{"formula": "LiTlO2", "sg": "I41/amd, no. 141", "xc": "hybrid DFT (HSE06)", "magnetization M [μ_B/atom]": 0.00}
{"formula": "K4I3Br", "sg": "Pm-3m, no. 221", "xc": "r2SCAN+rVV10", "formation energy [eV per atom]": -1.75}